Calculated properties

compound	symmetry	case	theory	remark	density of states within about 0.4 eV of the Fermi level [states/eV per atom]
Sr2CaIr	Pnma	-	r²SCAN+rVV10	-	0.530
LaY2Cu2Al7	C2/m	neutral La(Y), cell size N_atoms = 36	r²SCAN	-	0.383
TaSn4Se10	P-3m1	Bi substituting for Sn (site 2 of 2), 1 in 12	r²SCAN+SOC	-	0.218
Nb3Ni2	I4/mmm	neutral Va(Ni), cell size N_atoms = 25	r²SCAN	-	0.938
BaCaO20	I4/mmm	-	vdW-DF-cx	-	0.856
Hf5Si3	P63/mcm	-	r²SCAN+rVV10	-	0.453
NiCu7Zn4	P-1	Au(Cu) (next to 7 Cu, 2 Ni and 3 Zn), 1 of 14 replaced	EV93	-	0.342
NiCu5Al4	P3m1	-	r²SCAN	doubtful: the cells may be in different spin or electronic states, so their differences needn't come from the stated change	0.463